HSE06 run on monoclinic K3NaSn2O6 (C2/m) finished: calculated band gap = 4.3 eV
r²SCAN run on cubic Th6Mg23 (Fm-3m) finished: bulk modulus = 46 GPa
r²SCAN run on tetragonal Hf2TiO6 (P42/mnm) finished: bulk over shear modulus = 2.05, longitudinal sound speed = 6.96 km/s, transverse sound speed = 3.79 km/s, mean sound speed = 4.22 km/s, Debye temperature = 552 K, minimum lattice thermal conductivity = 1.6 W/(m K)
r²SCAN run on tetragonal CsCo2S2 (I4/mmm) finished: field gradient Vzz (Cs) = -10.2 ×10²¹ V/m², field gradient's asymmetry (Cs) = 0.00, quadrupole coupling size (Cs) = 0.842 MHz, highest NQR line (Cs) = 0.180 MHz, field gradient Vzz (Co) = 0.90 ×10²¹ V/m², field gradient's asymmetry (Co) = 0.00
r2SCAN+rVV10 run on CsCdInI4 (P21/m) finished: field gradient Vzz (In) = -3.38 ×10²¹ V/m², field gradient's asymmetry (In) = 0.56, quadrupole coupling size (In) = 63.1 MHz, highest NQR line (In) = 10.2 MHz
r²SCAN run on orthorhombic Cr2FeIrN (Pmm2) (remark: metallic, and in good metals electrons carry most of the heat) finished: bulk over shear modulus = 1.74, longitudinal sound speed = 5.69 km/s, transverse sound speed = 3.24 km/s, mean sound speed = 3.60 km/s, Debye temperature = 472 K, minimum lattice thermal conductivity = 1.3 W/(m K)
r2SCAN+rVV10 run on KTbHgBr6 (P-31c) finished: electron density of states mass = 1.1 m_e, effective density of conduction states at 300 K = 3.1e+19 per cm³, distance to the next conduction band = 0.00 eV, hole mass = 7.4 m_e, hole density of states mass = 14 m_e, effective density of valence states at 300 K = 1.3e+21 per cm³
r²SCAN run on hexagonal Mg2NiSn (P63/mmc) finished: bulk modulus = 77 GPa